Computed values

compound & symmetry & case & method & remark & result \\
\hline
CdHg$_{2}$S$_{2}$Se & C2 & Cu$_\text{i}^{0}$ center, 24-atom cell & HSE06+D3(BJ) & - & calculated largest eigenvalue gap in the neighborhood of the Fermi level 0.984 eV; calculated energy of the lowest unoccupied state relative to the highest occupied state 0.000 eV \\
Fe$_{4}$Pd$_{5}$ & I4/mmm & - & PET-OMat-S (machine-learned potential) & doubtful: the cell is unstable against strain in DFT & K$_{0}$ 151 GPa \\
ZnAl$_{3}$ & - & (110)-oriented film, about 8 Å thick ({100} on the underlying cubic axes), with Ga for the outermost Al & PBEsol & - & average nearest-neighbour interatomic distance 2.761 Å; out-of-plane distance between the outermost atoms 6.232 Å; nearest-neighbour distance from a substitution site to the rest of the slab 2.737 Å \\
Fe$_2$UB$_6$ & Immm & - & PBEsol & - & DOS within ~0.4 eV of E$_{F}$ 0.753 states/eV per atom; spin polarization ratio near the Fermi energy 18.01 %; largest local magnetic moment (spin contribution) 0.729 μB \\
RuCd$_{2}$C$_{6}$N$_{6}$ & P$\bar{3}$1m & Ga$_\text{Cd}$ center, 1 in 6 & HSE06 & - & lattice parameter a 6.349 Å; c 6.582 Å; mean dopant–neighbour distance over the 6 closest atoms 2.235 Å; relative change in volume per atom -1.760 % \\
Pd$_{5}$Ag$_{3}$ & Fmmm & - & optB88-vdW & - & DOS within ~0.2 eV of E$_{F}$ 0.759 states/eV per atom \\
Mn$_{5}$FeC$_{2}$ & Pmn2$_{1}$ & - & r2SCAN & doubtful: it includes the strain energy of another functional's geometry & enthalpy of formation 0.26 eV per atom \\
In3Al2P5 & Cm & (010) surface, 6.1 Å film & HSEsol & - & EA 4.65 eV \\
Ti$_{2}$Sn (001) surface & I4/mmm & 4.5 Å film & MACE-MPA-0 (machine-learned potential) & - & surface energy 2.19 J m-2 \\
Mg6S5Se & C2/m & (010) surface, 11.1 Å film & r2SCAN & - & surface energy 1.06 J m-2 \\
Ti3Ta2C4 & C2/m & (001) surface, 13.0 Å film & r2SCAN+SOC & - & DOS within ~0.2 eV of E$_{F}$ 0.445 states/eV per atom \\
SrCaRhAgN & Pmmm & - & MACE-MPA-0 (machine-learned potential) & - & K$_{0}$ 54 GPa \\
BaCo$_{2}$N$_{2}$ (101) surface & I4/mcm & 5.0 Å film & HSE06 & - & electron work function 3.16 eV \\
beta1-Cu3Al & Fm-3m & Bi substituting for Al, 1 in 8 & LDA & - & DOS within ~0.4 eV of E$_{F}$ 0.275 states/eV per atom \\
NbRhCuIn & F-43m & (110) surface, 11.1 Å film & r2SCAN+rVV10 & - & electron work function 4.51 eV \\
ZrInSeS (11$\bar{2}$0) surface & R3m & 7.2 Å film & r2SCAN & - & surface energy 0.58 J m-2 \\
Sc2Pd8Te & P4/mmm & Y substituting for Sc, 1 in 6 & PBEsol & - & DOS within ~0.4 eV of E$_{F}$ 0.296 states/eV per atom \\
Mg$_{2}$In$_{9}$Sn & P4/mmm & Ca$_\text{Mg}$ center, 1 in 4 & r2SCAN & - & DOS within ~0.4 eV of E$_{F}$ 0.422 states/eV per atom \\
Ti$_{2}$TaIr & P4/mmm & - & HSE06 & doubtful: it includes the strain energy of another functional's geometry & enthalpy of formation -0.60 eV per atom \\
Mg$_{2}$ZnWO$_{6}$ & R3 & - & r2SCAN & - & lattice parameter a 5.162 Å; c 13.83 Å \\
stibnite Sb2S3 & Pnma & Ta substituting for Sb (5-fold site), 1 in 16 & r2SCAN+rVV10 & doubtful & substitutional energy -0.22 eV \\
Ti$_{2}$Nb & - & (001)-oriented film, about 13 Å thick, with Zr for the outermost Ti & PBEsol & - & average nearest-neighbour interatomic distance 2.808 Å; out-of-plane distance between the outermost atoms 11.89 Å; nearest-neighbour distance from a substitution site to the rest of the slab 2.867 Å \\
In$_{6}$GaAs$_{6}$Sb & Cm & - & HSE06 & - & calculated largest eigenvalue gap in the neighborhood of the Fermi level 0.217 eV; calculated energy of the lowest unoccupied state relative to the highest occupied state 0.217 eV \\
Sr5BiAs2 & I4/mcm & - & r2SCAN & - & lattice parameter a 8.603 Å; c 14.88 Å \\